DFT results

Ir (001)/TaN (001) (rock salt structure) stack; r2SCAN+rVV10; spacing: 2.00 Å
AlAsP (P fraction 0.0625)/GaPSb (Sb fraction 0.125) interface, (001) orientation, at the in-plane lattice constant of GaAs; HSE06+SOC; electron barrier from the first layer into the second: 0.056 eV; hole barrier from the first layer into the second: -0.540 eV; calculated first layer's gap: 1.987 eV; calculated second layer's gap: 1.502 eV
cubic ZrO2 (110)/orthorhombic YAlO3 (100) interface; r2SCAN+rVV10; work of separation: 2.28 J/m²; shortest distance across: 2.11 Å; interface dipole: -0.06 eV
InGaAs (In fraction 0.5625)/InP interface, (001) orientation, at the in-plane lattice constant of GaAs0.5625Sb0.4375; HSE06+SOC; electron barrier from the first layer into the second: 0.317 eV; hole barrier from the first layer into the second: 0.462 eV; calculated first layer's gap: 0.615 eV; calculated second layer's gap: 1.394 eV
Pb (111)/Sn-terminated CaSnO3 (010) (orthorhombic perovskite type) stack; r2SCAN+rVV10 with HSE06 band edges; electron barrier: 1.09 eV
tetragonal ZrAl3 (001)/cubic BAs (110) interface; r2SCAN+rVV10 (remark: this method failed a lab check: work of separation); work of separation: 1.90 J/m²
Ba0.5Pb0.5TiO3/CaHf0.5Ti0.5O3 interface, (001) orientation, at the in-plane lattice constant of CaHf0.5Ti0.5O3; a dielectric-dependent hybrid+SOC; hole barrier from the first layer into the second: 1.266 eV; calculated first layer's gap: 2.461 eV; calculated second layer's gap: 4.917 eV
orthorhombic Pd2B (010)/orthorhombic BaTiO3 (010) interface; r2SCAN+rVV10 (remark: this method failed a lab check: work of separation); work of separation: 1.31 J/m²